{"formula": "ordered Rb2Se0.5Te0.5", "sg": "R-3m", "xc": "DFT (PBEsol)", "remark": "without LO-TO splitting", "top zone-centre optical mode [1/cm]": 102}
{"formula": "La3B2N4", "sg": "Immm", "case": "(100)-oriented surface, 3.6 Å thin film", "xc": "SevenNet-0 (machine-learned potential)", "γ_surf [J/m2]": 0.49}
{"formula": "Zr2Co2Al", "sg": "Immm", "xc": "DFT-LDA", "D(E) averaged from about 0.2 eV below to about 0.2 eV above EF [states/eV per atom]": 0.958}
{"formula": "Sr2Ca3LaTe6", "sg": "C2/m", "case": "neutral Te monovacancy (V_Te) (next to 3 Ca and 3 Sr), 36-atom supercell, referenced to the pure elements", "xc": "r2SCAN meta-GGA", "formation energy [eV]": 4.59}
{"formula": "ordered ScSe0.8S0.2", "sg": "Immm", "case": "neutral Sc monovacancy (V_Sc) (site 3 of 3), 30-atom supercell, referenced to the pure elements", "xc": "DFT-LDA", "remark": "doubtful: it includes the strain energy of another functional's geometry", "formation energy [eV]": 1.24}
{"formula": "Cs2AuAs", "sg": "Cmcm", "xc": "PET-OMat-S+D3(BJ) (machine-learned potential)", "Hill-averaged shear modulus GH [GPa]": 7.24, "Young's modulus (Voigt–Reuss–Hill average) [GPa]": 18.75, "Poisson's ratio νH in the Hill approximation": 0.295, "longitudinal sound speed in the polycrystalline material [km/s]": 2.000, "shear sound speed (polycrystalline) [km/s]": 1.079, "Debye characteristic temperature from elastic data [K]": 108.7}
{"formula": "Ti3Pt3Ge2Si", "sg": "Imm2", "case": "(100) surface, 4.2 Å film", "xc": "HSE06 hybrid DFT", "theoretical smallest valence-to-conduction band gap at the same k-point [eV]": 0.538}
{"formula": "HfIrGe", "sg": "Pnma", "case": "neutral Hf monovacancy (V_Hf), supercell of 24 atoms", "xc": "r2SCAN meta-GGA", "D(E) averaged from about 0.4 eV below to about 0.4 eV above EF [states/eV per atom]": 0.414}
{"formula": "B5P2As2Sb", "sg": "R3m", "xc": "r2SCAN meta-GGA", "unit-cell edge length a [Å]": 3.385, "lattice constant c [Å]": 41.51}
{"formula": "M-type GdTaO4", "sg": "C2/c", "case": "Pt substituting for Ta, 1 in 4", "xc": "r2SCAN meta-GGA", "substitution energy [eV]": 10.80}
{"formula": "Ti2PdSi2", "sg": "P4/mbm", "xc": "r2SCAN meta-GGA", "mean atomic volume [Å^3/atom]": 14.7}
{"formula": "YC2", "sg": "C2/m", "case": "substitutional B impurity at the C site (B_C) (next to 1 C), 1 out of 16", "xc": "HSE06 hybrid DFT", "D(E) averaged from about 0.4 eV below to about 0.4 eV above EF [states/eV per atom]": 0.160}